Simulation summary

Task: estimate the PET-OMat-S (machine-learned potential) result for a neutral Si_Ge center (site 1 of 3) in monoclinic ordered Ge₁.₅Si₁.₅N₄ (space group Cc, No. 9) (28-atom cell, chemical potentials of the pure elements).
Answer: formation energy -2.42 eV

Q: What does DFT-PBEsol give for the (100) surface of Ag3PS4 (space group Pmn21) (3.8 Å film)?
A: The electron affinity is 3.49 eV.

Q: What does DFT-PBE give for Zn substituting for Al (site 3 of 4) in GaAl2N3 (space group P3m1) (1 in 16) (remark: doubtful: the moment doesn't fit the electron count, so bands are partly filled on this k-mesh)?
A: The net spin moment of the cell is 0.727 μB and the largest spin moment on one atom is 0.202 μB.

Task: estimate the DFT (LDA) result for hexagonal ordered Ge₀.₇₅Si₀.₂₅(101̄0) surface (space group P6₃mc, No. 186) (hydrogen-terminated film, 3.4 Å thick).
Answer: ionization potential 4.99 eV

Q: What does PBE+D2 give for Cd substituting for Ga in Sc2GaN3 (space group P-3m1) (1 in 4) (remark: doubtful)?
A: The net spin moment of the cell is 0.292 μB and the largest spin moment on one atom is 0.033 μB.

Q: What does PET-OMAD-S (machine-learned potential) give for the (001) surface of InCl (space group Cmcm) (20.3 Å film)?
A: The surface energy is 0.18 J/m2.

Task: estimate the DFT-PBEsol result for monoclinic HfO₂(010) surface (space group P2₁/c, No. 14) (slab thickness = 5.2 Å) (remark: doubtful: the cell's symmetry or starting geometry may have kept it from a lower structure).
Answer: ionization potential 3.86 eV

Q: What does r2SCAN+SOC give for the (11-20) surface of PTaC2 (space group R3m) (12.1 Å film) (remark: doubtful: it includes the strain energy of another functional's geometry)?
A: The surface energy is 0.88 J/m2.

Task: estimate the MACE-MPA-0 (machine-learned potential) result for a neutral Al_As center (next to 3 Al and 1 Ga) in trigonal ordered Ga₀.₅Al₀.₅As (space group P3m1, No. 156) (36-atom supercell at -0.8% equibiaxial strain parallel to (0001), pure elements as reservoirs).
Answer: formation energy 2.39 eV

Q: What does revPBE give for trigonal Si₃GeSn₂(112̄0) surface (space group P3m1, No. 156) (hydrogen-terminated film, 6.3 Å thick)?
A: The ionization potential is 4.67 eV.

Task: estimate the DFT-PBEsol result for trigonal Ag₃In(101̄0) surface (space group P3̄m1, No. 164) (slab thickness = 5.2 Å) (remark: doubtful).
Answer: work function 4.46 eV

Q: What does DFT-PBEsol give for a (110) film of AlAs (t ≈ 14 Å, outermost As atoms replaced with Sb)?
A: The ionization potential is 4.73 eV.

Q: What does DFT-PBEsol give for a sheet of Hf2Pt2Se7S?
A: The theoretical band gap is 0.64 eV.

Q: What does WC give for Si substituting for Al in ZnAl (space group R-3m) (1 in 16)?
A: The density of states within about 0.4 eV of the Fermi level is 0.337 states/eV per atom.

Q: What does DFT (LDA) give for a neutral Al_Pt center in tetragonal IrPtAl₂ (space group P4/mmm, No. 123) (32 atoms per supercell)?
A: The density of states within about 0.4 eV of the Fermi level is 0.283 states/eV per atom.

Task: estimate the PET-OMat-S (machine-learned potential) result for the (110) surface of PtNi5 (space group Pmmm) (6.3 Å film).
Answer: surface energy 1.87 J/m2

Task: estimate the DFT-PBEsol result for a (101) film of BaMn₂P₂ (t ≈ 7 Å, outermost P atoms replaced with As).
Answer: density of states within about 0.2 eV of the Fermi level 0.786 states/eV per atom, spin polarisation near the Fermi level -50.55 % and largest spin moment on one atom 2.740 μB

Q: What does GFN1-xTB (tight binding) give for monoclinic ordered GaP₀.₂₅As₀.₅Sb₀.₂₅ (space group Cm, No. 8)?
A: The volume is 24.8 Å³/atom.

Task: estimate the PBE+D3(BJ) result for a Ga_Sn center in monoclinic SnPtTe₄ (space group P2/m, No. 10) (on 1 of 4 sublattice sites).
Answer: substitution energy -0.11 eV

Q: What does PET-OMat-S (machine-learned potential) give for monoclinic Sn₃PtSe₄S₄ (space group C2/m, No. 12)?
A: The shear modulus (Hill average) is 23.16 GPa, the Young's modulus (Hill average) is 57.18 GPa, the highest zone-centre vibration of the computed cell is 313.2 cm⁻¹, the energy of mixing from Sn3PtS8 and Sn3PtSe8 in the R-3m structure is 7.097 meV/atom, the Poisson's ratio (Hill average) is 0.235 and the longitudinal speed of sound in a polycrystal is 3.510 km/s.

Q: What does optB88-vdW give for the (110) surface of β-PtI2 (space group P21/c) (10.3 Å film)?
A: The theoretical band gap is 0.48 eV.

Q: What does DFT-PBEsol give for Si substituting for N in rock-salt InN (space group Fm-3m) (1 in 16) (remark: doubtful: the moment doesn't fit the electron count, so bands are partly filled on this k-mesh)?
A: The net spin moment of the cell is 0.778 μB and the largest spin moment on one atom is 0.089 μB.

Task: estimate the WC result for tetragonal YLuN₂ (space group P4/mmm, No. 123).
Answer: energy of mixing from YN and LuN in the Fm-3m structure 15.08 meV/atom

Task: estimate the mBJ result for trigonal ZnSiN₂ (space group P3m1, No. 156) (+1.2% biaxial strain in the (0001) plane, indexed on the ordered cell).
Answer: theoretical widest gap near the Fermi level 1.118 eV and theoretical gap between filled and empty levels 1.118 eV

Task: estimate the DFT-PBE result for a neutral V_In center (next to 2 In and 6 Ta) in hexagonal Ta₆In₅ (space group P6₃/mmc, No. 194) (Ta-rich limit, 44-atom supercell).
Answer: formation energy 2.17 eV

Task: estimate the DFT-PBEsol result for orthorhombic PdSn(100) surface (space group Pnma, No. 62) (slab thickness = 6.1 Å).
Answer: work function 4.32 eV

Task: estimate the SCAN result for the (100) surface of GeSi5 (space group Imm2) (3.9 Å film, hydrogen-capped).
Answer: electron affinity 2.95 eV

Q: What does PBE+D3(BJ) give for monoclinic Bi₄Sb₂Te₉ (space group C2/m, No. 12)?
A: The mean spacing of the layers is 10.05 Å.

Q: What does HSE06@PBE give for a sheet of monoclinic ordered GeS₀.₅Se₀.₅ (space group P2₁/m, No. 11) (layer number N = 1)?
A: The electron affinity is 3.10 eV.

Q: What does DFT-PBEsol give for zinc-blende GaSb (space group F4̄3m, No. 216)?
A: The volume is 28.5 Å³/atom.

Task: estimate the DFT-PBEsol result for clinopyroxene MgGeO₃(001) surface (space group C2/c, No. 15) (slab thickness = 7.6 Å).
Answer: surface energy 1.37 J/m2

Task: estimate the rev-vdW-DF2 result for a neutral Hᵢ center in tetragonal Tl₄CdOCl₄ (space group I4/mmm, No. 139) (30-atom cell, chemical potentials of the pure elements).
Answer: formation energy 0.70 eV